According to DFT-LDA, anti-CdCl2-type dicesium oxide (space group R3̄m) ((0001) in-plane biaxial strain of +1.2%) (remark: without LO-TO splitting) has a highest optical phonon frequency at Γ of 315 1/cm.

At the GGA-PBE level, chalcopyrite magnesium silicon diphosphide (+0.8% [001] uniaxial strain) shows a hole effective mass (harmonic mean over directions) of 0.344 mₑ, a strain energy E_s of 0.147 meV per atom and an axial stress under uniaxial loading (tensile positive) of 0.311 GPa.